DFT results

According to transition-state theory on ωB97M-V//r²SCAN+rVV10, trichloro(propyl)silane adsorbed on a-SiO2 (4.1 OH/nm²) (surface cell area 1.45 nm², p = 10 Pa) (remark: not checked against measurements; one patch of a glass that a learned potential made; the slab has a lower form) has a log10 of the equilibrium fractional coverage by the intact molecule, ignoring reactions (250 °C) of -6.0.